Calculated properties

Crystal  Symmetry  System  Theory  Remark  Result  observed
Zr  -  (111)-oriented film, ~10 Å thick, outermost Zr replaced by Ti  r2SCAN  -  net spin moment 0.6 μB per atom  -
ordered In0.4Al0.6As0.8Sb0.2  Cm, #8  Se substitutional on As (Se_As) (site 4 of 4), site fraction 1/12  PBE  doubtful  substitution energy 0.2 eV  -
MgLi11  P-6m2, #187  neutral Mg antisite on the Li site (Mg_Li) (site 1 of 6), cell size N_atoms = 48  PW91  -  DOS near E_F (about ±0.4 eV) 0.444 states/eV per atom  -
AlMnO3  P-1, #2  -  PBE+U  -  highest spin moment of any atom 3.725 μ_B  -
ordered Sn0.75Ge0.25O2  Cmmm, #65  neutral O vacancy (V_O) (site 1 of 3), cell size N_atoms = 48  PBEsol  -  average outward displacement of the defect's nearest neighbors -0.088 Å; maximum host-atom displacement 0.152 Å  -
(100) ordered Ge0.5SiSn0.5C surface  I-4m2, #119  film 6.9 angstroms in thickness  PBEsol  -  DOS near E_F (about ±0.2 eV) 0.226 states/eV per atom  -
Al7CoTi4  Pmmm, #47  Zn substitutional on Al (Zn_Al) (site 2 of 5), with 14.3% zinc  PBEsol  not the ground state  DOS near E_F (about ±0.4 eV) 0.683 states/eV per atom; spin polarization P close to the Fermi level -8.46 %; M_tot per cell 1.161 μ_B; highest spin moment of any atom 0.919 μ_B  -
SnSi2O6  C2, #5  neutral Sn vacancy (V_Sn), cell size N_atoms = 36  RPBE  -  M_tot per cell 4 μ_B; highest spin moment of any atom 0.489 μ_B  -
MnP-type NiSi  Pnma  (001) surface, 14.0 Å film  vdW-DF-C09  -  electron work function 4.4 eV  NiSi (Pnma): work function 4.7 eV
In3AlGa2N6  P31m  neutral Ga-on-In antisite, 36-atom cell, from the pure elements  PBE+D3(BJ)  doubtful: it includes the strain energy of another functional's geometry  formation energy E_f -1.6 eV  -
Zr2CN  P4/mmm, #123  O substitutional on N (O_N), site fraction 1/8  MACE-MPA-0 (machine-learned potential)  -  substitution energy -2.0 eV  -
stishovite (SiO2)  -  (100) slab, film 12.6 angstroms in thickness  PBEsol  -  mean nearest-neighbor separation 1.745 Å; film thickness (nucleus to nucleus) 12.29 Å; minimum interatomic distance 1.692 Å  -